Calculated properties

| compound | system | theory | remark | result |
|---|---|---|---|---|
| GaN | selenium-on-nitrogen substitution, charge +1, no free-carrier scattering, 1e20 defects/cm³, averaged over directions | r2SCAN + T-matrix and Boltzmann transport | this method missed its lab check on dopants that give free carriers; the defect's scattering is probably a little low | κ_L at 200 K 178 W/(m·K); κ_L at 400 K 96.1 W/(m·K); κ_L at 600 K 68.7 W/(m·K) |
| splitting of RuH₂(PF₃)₄* into RuH₂(PF₃)₃* and PF₃* on the RuAl(100) surface with aluminum as the outermost layer | - | r2SCAN+rVV10//rev-vdW-DF2 | this method puts whole depositions too far uphill; an adsorbate has partly split | ΔE_r (each adsorbed species calculated separately) -1.76 eV |
| reaction Ti(cyclo[CCHCHCHCH])(Cp)* → Ti(Cp)* + cyclo[CCHCHCHCH]* on Si-terminated TiSi(210) (axes b < c < a) | - | optB88-vdW//rev-vdW-DF2 | the same calculation in rev-vdW-DF2 missed its lab check | activation barrier relative to the adsorbed reactant 0.37 eV |
| pristine (010) facet of Pnma NiSi (smallest lattice constant b) | surface Si atom (bonded to 4 Ni, and to O of the adsorbate; 0.1 Å above the adsorbate-free surface's top heavy atom; one of 2 alike) beside reacted O2 (split into 2 × O (on Si)), coverage 0.89 per nm² | r2SCAN ΔSCF on r2SCAN+rVV10 geometries | its lab check passed, but had no case like this; the thin slab distorts; the surface is metastable, as it has a lower form; other products may be lower | E_B(Si 2p3/2) (E_F = 0, calibrated to one experimental line) 99.77 eV; Si 2p3/2 core-level shift with respect to the substrate line 0.20 eV; initial-state part of BE(Si 2p3/2) − BE(substrate Si 2p3/2) 0.22 eV; final-state contribution to the Si 2p3/2 core-level shift relative to the substrate peak -0.02 eV |
| reaction TiCpCl2* → TiCl2* + (Cp)* on Al-terminated γ-TiAl(110) | - | RPBE//rev-vdW-DF2 | may include the slab's own magnetism | activation barrier relative to the adsorbed reactant 1.37 eV |
| Mn at the Σ17 (530)[001] symmetric tilt grain boundary in bcc Mo | substituting for Mo 2.6 Å from the boundary plane, one solute atom per 0.87 nm² | DFT-r2SCAN | this method missed its lab check | E_seg vs. substitutional solute in bulk Mo (E_seg < 0: segregation favored) 0.00 eV |
| lone lithium atom on a free-standing one-layer 1T-HfS₂ membrane with one missing S atom in the top face | where it lands from below | r2SCAN+rVV10 | this method missed its lab check | out-of-plane position relative to the sheet centre plane -2.60 angstrom |
| gas-phase electron-impact dissociative ionization e + CF₂=CH → H⁺ + CF₂C + 2e | parent molecule: 2,2-difluorovinyl radical | PBE0-D3(BJ)//ωB97X-D3(BJ) | not checked against measurements | thermodynamic threshold energy at 0 K 18.21 eV |